Computed values

formula  symmetry  method  intrinsic resistivity at 300 K [μΩ·cm]
AuCsZn₂  R3̄m  PBEsol  24
Pb₂Pd₃Se₂  R3̄m  r²SCAN  127
Ra3Al2Si2  Immm  r²SCAN  105
LiPd  P-6m2  PBEsol  4
AsNiRh  P4/nmm  r²SCAN  13
Be₇LiOs₂Si₂  P3m1  r²SCAN  40
D022-Ga₃Ti  -  r²SCAN  12
Rh₄Sn₄Sr₃  I4̄3m  PBEsol  69
AsRbRh  P4/nmm  PBEsol  36
PPtSr  P6̄m2  PBEsol  28
SeTeZr  P3̄m1  r²SCAN  166
Sn₂Y  Cmcm  PBEsol  19